First-principles data

Formula; Symmetry; Method; Remark; Formation energy referenced to the C2/m phases of Ba₅SnS₆ and Sr₅SnS₆ [meV/atom]
Ba₂Sr₃SnS₆; C2, monoclinic; PBEsol; -; 9.231
BaSr₄SnS₆; C2/m, monoclinic; LDA; doubtful: it includes the strain energy of another functional's geometry; 7.856